Task: estimate the r2SCAN+rVV10 result for EtSH adsorbed on hydroxylated α-Al2O3(1-102), with 4.1 terminal OH and 4.1 bridging OH per nm² (coverage 0.82 per nm², reacted: split into C2H5S (on Al) and H (on O), 1 S-H bond opened) (remark: not checked against measurements; other products may be lower).
Answer: reactive adsorption energy from the gas (negative if exothermic) -1.25 eV

Q: What does RPBE//rev-vdW-DF2 give for CH<sub>3</sub>CHCHC(CH<sub>3</sub>)O* → CH<sub>3</sub>CCHC(CH<sub>3</sub>)O* + H* on Al/Ru-terminated RuAl(110)?
A: The activation barrier from the adsorbed reactant is 0.67 eV and the energy of the transition state relative to the gas-phase reactant is -0.18 eV.

Q: What does r2SCAN ΔSCF on r2SCAN+rVV10 geometries give for a surface Zn atom (bonded to 3 S, and to N of the adsorbate; 0.2 Å below the adsorbate-free surface's top heavy atom) beside intact adsorbed aniline on bare zinc-blende ZnS(110) (coverage 0.82 per nm²) (remark: its lab check passed, but had no case like this; its calibration, in a metal, may not carry over)?
A: The core-level Zn 2p3/2 binding energy (from the vacuum level of the adsorbate-free surface, calibrated to one measured line) is 1027.12 eV.

Task: estimate the harmonic transition-state theory on optB88-vdW//rev-vdW-DF2 result for SiHCH₃(ads) → SiCH₃(ads) + H(ads) on Ti₅Si₃(0001) with mixed Si/Ti termination (remark: the same calculation in rev-vdW-DF2 missed its lab check on barriers; the program warned about an electronic state; the barrier may be too low, as DFT didn't follow the whole path).
Answer: log10 of the forward rate constant in s⁻¹ (200 °C) 10.4, log10 of the forward rate constant in s⁻¹ (300 °C) 11.1, log10 of the forward rate constant in s⁻¹ (400 °C) 11.6 and log10 of the backward rate constant in s⁻¹ (300 °C, per site at unit coverages) 4.0

Task: estimate the ωB97M-V//ωB97X-D3(BJ) result for gas-phase HBr activation by Pt(CH<sub>3</sub>)<sub>2</sub> through oxidative addition to yield PtH(CH<sub>3</sub>)<sub>2</sub>Br (remark: this method missed its lab check on transition metals' reaction enthalpies; the path may end in a higher isomer of the product).
Answer: reaction enthalpy at 298 K -113.0 kJ/mol, Gibbs energy of reaction at 100 °C and 1 bar -62.7 kJ/mol, Gibbs energy of reaction at 200 °C and 1 bar -48.7 kJ/mol, Gibbs energy of reaction at 300 °C and 1 bar -34.7 kJ/mol and Gibbs energy of reaction at 400 °C and 1 bar -20.7 kJ/mol

Q: What does TASK on r2SCAN geometries give for AlAs (F-43m) with C on 1.56% of the Al sites (3.4×10²⁰ cm⁻³) (periodic array of neutral dopants, at the undoped r2SCAN lattice, no spin-orbit coupling) (remark: not checked against measurements)?
A: The share of the conduction band edge on C is 4.1 % and the spin splitting of the conduction band edge (minority minus majority) is 0.037 eV.

Task: estimate the r2SCAN+rVV10//rev-vdW-DF2 result for O<sub>2</sub> on the (100) surface of iridium (remark: the same calculation in rev-vdW-DF2 missed its lab check on binding energies).
Answer: harmonic free energy of adsorption at 10 Pa (200 °C) -0.71 eV, harmonic free energy of adsorption at 10 Pa (300 °C) -0.46 eV and harmonic free energy of adsorption at 10 Pa (400 °C) -0.22 eV

Task: estimate the r2SCAN+rVV10 result for SiMe3(NHSiMe3) adsorbed on Si0.5Ge0.5(100), with OH on each dimer's Si and H on its Ge, on alternate sides of the row (coverage 0.82 per nm², intact) (remark: not checked against measurements; one random arrangement of the alloy).
Answer: adsorption energy (negative if bound) -0.83 eV